r²SCAN+D3(BJ) predicts that S3Se2TeTi3 in Cm has a density ρ of 4.510 g/cc, a mean NN distance of 2.460 Å, a lattice parameter a of 13.71 Å, a b-axis length of 3.454 Å, a unit-cell parameter c of 8.602 Å and a β (conventional cell) of 108.3 °.

PBEsol gives O6ScSr2Ta in R-3 an average volume per atom of 12.9 Å3/atom.

HSE06 predicts that purple plague (AuAl2) in Fm-3m (-0.5% biaxial strain in the (111) plane) has a lowest zone-center optical phonon frequency (negative if imaginary) of 229.3 cm⁻¹.

PET-OMAD-S (machine-learned potential) predicts that Ag3CdPt6 in Pm (biaxial ε_∥ = +1.5%, (010) plane) has an elastic strain energy of 6.685 meV atom⁻¹ and a mean in-plane stress σ_∥ (positive = tensile) of 4.566 GPa.